First-principles data

| crystal | space group | system | method | remark | result |
|---|---|---|---|---|---|
| OH⁻-mediated Si–O bond scission in the SiO2 model cluster Si(OH)F2-OSiH3 in water | - | 4 further explicit waters, etchant at 1 mol/L, associative path | ωB97M-V/SMD//B3LYP-D4 | this method missed its lab check | Gibbs energy of the reactant complex relative to the separated reactants (25 °C) -41.1 kJ/mol; Gibbs energy of the first transition state relative to the separated reactants (Si-O forms and H transfer, 25 °C) 13.0 kJ/mol; Gibbs energy of the first intermediate relative to the separated reactants (adduct, 25 °C) 12.6 kJ/mol; Gibbs energy of the second intermediate relative to the separated reactants (adduct, 25 °C) -59.7 kJ/mol; Gibbs energy of the third transition state relative to the separated reactants (Si-O breaks, 25 °C) 4.8 kJ/mol; Gibbs energy of the product complex relative to the separated reactants (25 °C) -31.9 kJ/mol |
| gas-phase formation of Ti(OH)3F and HF from Ti(OH)2F2 and H2O by protonolysis | - | - | transition-state theory with Eckart tunneling on PBE0-D3(BJ)//ωB97X-D3(BJ) | the same calculation in ωB97M-V missed its lab check on rates | log10 of the rate constant in cm³ molecule⁻¹ s⁻¹ (100 °C, high-pressure limit) -19.1; log10 of the rate constant in cm³ molecule⁻¹ s⁻¹ (200 °C, high-pressure limit) -18.1; log10 of the rate constant in cm³ molecule⁻¹ s⁻¹ (300 °C, high-pressure limit) -17.5; log10 of the rate constant in cm³ molecule⁻¹ s⁻¹ (400 °C, high-pressure limit) -17.0 |
| the reaction Rh(acac)(CO)* → Rh(acac)* + CO* on Rh(100) | - | acac: acetylacetonate | RPBE//rev-vdW-DF2 | - | activation barrier from the adsorbed reactant 0.48 eV |
| product complex of the gas-phase ligand exchange Cu(iPr-amd) + Al(C2H5)3 → Cu(C2H5) + Al(iPr-amd)(C2H5)2 | - | singlet; iPr-amd: N,N'-diisopropylacetamidinate | ωB97M-V//ωB97X-D3(BJ) | not checked against measurements | enthalpy at 298 K relative to the separated reactants -231.7 kJ/mol |
| 2H-MoS2 | P6_3/mmc, no. 194 | complex formed by N on the S site and Cl on the S site, 2H polytype, at the measured lattice, charge -1, Cs symmetry, local vibrational mode: the highest of 4 | DFT-PBEsol | - | harmonic wavenumber 596 cm-1 |
| hydroxylated α-cristobalite SiO2(101) with 4.9 single silanols per nm² | - | reaction O-Mn(iPr-amd)* + NH3 → O-Mn(NH2)* + HiPr-amd (co-reactant's ligand exchange; following O-H* + Mn(iPr-amd)2 → O-Mn(iPr-amd)* + HiPr-amd; the grafted Mn is bonded to one O and one OH of the surface; iPr-amd = N,N'-diisopropylacetamidinato), 1.63 nm² cell | transition-state theory on r2SCAN+rVV10 | this method missed its lab check on barriers; a barrierless path may exist | log10 of the rate constant of crossing the barrier in s⁻¹ (from the adsorbed state, 400 °C) 6.4 |
| pristine Mo(110) | - | loss peak (mostly the C-H stretch of CH3 bonded to N; the lower in wavenumber of 2 such) in the infrared difference spectrum (after less before, reacting groups only, field normal to the surface, 20 cm-1 line width) of the step NMe2* → NMe* + CH3* (earlier: NMe2 is adsorbed alone), 1.1 nm² cell | r2SCAN+rVV10 | not checked against measurements; the product may have lower forms | infrared intensity lost (per cell, as that of one line of the same height) 12 km/mol |
| third intermediate in the aqueous cleavage of the Si-O bond of SiF-O at a corner of the prism Si6O9, on the edge between its two triangles, whose other corners bear H (a cluster model of SiO2) by HF | - | 3 further explicit waters, etchant at 1 mol/L, associative path; at this point: adduct | ωB97M-V/SMD//B3LYP-D4 | - | Si-O Wiberg bond order (bond to the leaving group) 0.33; intrinsic atomic orbital charge on the central Si 1.92 e; intrinsic atomic orbital charge on the leaving O -0.85 e |
| tetragonal Al3Ru2 | I4/mmm, no. 139 | free-standing (101) nanofilm (thickness 1.86 nm), 31 atomic layers, both faces Al-terminated and cut 0.58 Å above the next Al layer | RPBE on rescaled r2SCAN geometries | - | density of states at the Fermi level 0.371 states/(eV atom) |
| amorphous In-Ga-Zn-O (In:Ga:Zn = 2:3:1) | - | 24 In atoms, defect-free, quenched sample 6 | LAK on r2SCAN geometries | such values missed their lab check, which had only other elements; a learned potential made the glass | mean size of the quadrupole coupling C_Q of ¹¹⁵In (over all) 218 MHz; mean size of the quadrupole coupling C_Q of ¹¹⁵In (over the 10 bonded to 5 O) 254 MHz; mean size of the quadrupole coupling C_Q of ¹¹⁵In (over the 13 bonded to 6 O) 192 MHz |
| Si3Ge (P-4m2) with Tl on 4.17% of the Si sites (1.5×10²¹ cm⁻³) | - | ordered alloy, periodic array of neutral dopants, site beside 2 Si and 2 Ge, at the undoped r2SCAN lattice, site symmetry mm2, no spin-orbit coupling | LAK on r2SCAN geometries | the same calculation in HSE06 missed its lab check; another form is close in energy, and other methods may prefer it | theoretical change in the band gap (undoped host with as many holes in jellium) 0.030 eV; optical effective mass (undoped host with as many holes in jellium) 0.391 m_e; unscreened plasma energy (undoped host with as many holes in jellium) 2.31 eV |
| aqueous-phase hydrolytic Si–F bond scission facilitated by HF in the Si(SiH3)3–F cluster representing a halogen-etched Si surface | - | 3 further explicit waters, etchant at 1 mol/L, associative path | DLPNO-CCSD(T)/CBS//B3LYP-D4 plus ωB97M-V/SMD solvation | this method missed its lab check | Gibbs energy of the product complex relative to the separated reactants (25 °C) 44.8 kJ/mol |
| perovskite-type SrTiO3 in which lead replaces 2 of the strontium atoms in 8 formula units | - | one quasi-random cell, stress-free, space group Pm, pseudocubic axes a ≤ b ≤ c | PBEsol on r2SCAN+rVV10 geometries | this method missed its lab check | optical permittivity along a 6.61; optical permittivity along b 6.49; optical permittivity along c 6.31 |
| a-Al2O3 functionalized with OH at 7.2 groups/nm² | - | N atom (bonded to 2 C and Zr; one of 3 alike) of intact adsorbed Zr(NMe2)4, coverage 0.45 per nm² | r2SCAN ΔSCF on r2SCAN+rVV10 geometries | not checked against measurements; one small patch, and a learned potential made the glass; the surface is metastable, as it has a lower form; at best metastable, as a reacted form is lower | core-level N 1s binding-energy shift (relative to N bonded to 2 C and Zr in gaseous Zr(NMe2)4) 0.06 eV; initial-state part of the N 1s shift (relative to N bonded to 2 C and Zr in gaseous Zr(NMe2)4) 0.71 eV; final-state (screening) part of the N 1s shift (relative to N bonded to 2 C and Zr in gaseous Zr(NMe2)4) -0.65 eV |
| monoclinic O2Zr | - | complex formed by Si on the Zr site and Hf on the Zr site, charge -1, spin 1/2, about C1 symmetry, nucleus: O with 3 Zr at 2.08 to 2.14 Å, 2.84 Å from the atom with the most spin | r2SCAN on HSE06 geometries | - | quadrupole coupling eQVzz/h of ¹⁷O 0.85 MHz; net spin on the atom (in its Voronoi cell) 0.045 electrons |
| BN | F-43m | C on N's site next to a vacancy of B, charge 0, spin 1, about C3v symmetry, nucleus: C with 3 B at 1.56 Å, part of the defect, 2.78 Å from the atom with the most spin | r2SCAN on HSE06 geometries | in a test radical the isotropic part was over 25% off the all-electron value | isotropic ¹³C hyperfine coupling a -7.09 MHz; axial ¹³C hyperfine coupling b (A∥ = a + 2b) -4.45 MHz |